{"formula": "Na2YScS4", "sg": "P2/m", "xc": "r²SCAN", "ρ [g/cm^3]": 2.988, "average nearest-neighbor distance ⟨dNN⟩ [angstrom]": 2.703, "unit-cell parameter a [angstrom]": 6.704, "b-axis lattice constant [angstrom]": 3.872, "c-axis lattice parameter [angstrom]": 6.964, "conventional-cell β [degrees]": 108.7}
{"formula": "MnP-type WP", "case": "[100] axis strained uniaxially by +2%", "xc": "r²SCAN+SOC", "N(E) within ~0.2 eV of EF [states/eV per atom]": 0.395, "total energy per atom referenced to zero strain [meV/atom]": 4.142, "uniaxial stress (tension positive) [GPa]": 4.370}
{"formula": "Cd2Hg2SSe3", "sg": "P3m1", "xc": "PBEsol", "min. optical phonon freq. at Γ (imag. as negative) [cm^-1]": 19.38}
{"formula": "Mo3TiC2Ge2", "sg": "P3m1", "case": "same cell size and shape as Nb3TiC2Ge2", "xc": "HSE06", "remark": "doubtful", "N(E) within ~0.2 eV of EF [states/eV per atom]": 0.355}
{"formula": "Ba2STe", "sg": "R-3m", "xc": "GLLB-SC", "computed E_gap [eV]": 3.4}
{"formula": "hexagonal Pd2Ge", "sg": "P-62m", "case": "+3% equibiaxial strain in (0001)", "xc": "r²SCAN", "lattice strain Δd/d0 of the (0001) planes [%]": -5.465}
{"formula": "HgMgSe2", "sg": "Pmc21", "case": "+3.6% equibiaxial strain in (001)", "xc": "PET-OMAD-S+D3(BJ) (machine-learned potential)", "cell volume per atom [A^3/atom]": 27}
{"formula": "CoNi3F4Br4", "sg": "Cm", "xc": "r²SCAN", "remark": "not the ground state; doubtful", "hole effective mass (harmonic mean over directions) [mₑ]": 4.645}
{"formula": "In4AlP3Sb2", "sg": "Imm2", "case": "on the lattice of In4AlAs3Sb2", "xc": "HSE06", "computed lowest direct band-gap energy E_dir [eV]": 0.398}
{"formula": "NiAu2Ag", "sg": "Cm", "xc": "MACE-MPA-0 (machine-learned potential)", "polycrystalline shear wave velocity [km s⁻¹]": 1.510, "θD from elastic constants [K]": 200.1}
{"formula": "TiV2C2", "sg": "C2/m", "xc": "HSE06", "computed E_gap [eV]": 0.0}
{"formula": "B20 MnSi", "sg": "P213", "observed": "ordered moment 0.4 μB (B20, for Mn, approximate, low-temperature helical phase)", "xc": "HSEsol", "maximum spin magnetic moment on a single atom [μB]": 1.229}